the cadmium zinc beryllium telluride Cd2ZnBeTe4 [#82] was studied in HSE06+D3, where its calculated band gap equals 2.47 eV.

Within r2SCAN+rVV10, half-Heusler MgPtSb [F-43m] is found to have a density of 9.19 g/cm³, an energy above competing phases of -92 meV/atom, a cohesive energy of 4.34 eV/atom and a states at Fermi level of 0.40 per eV per atom.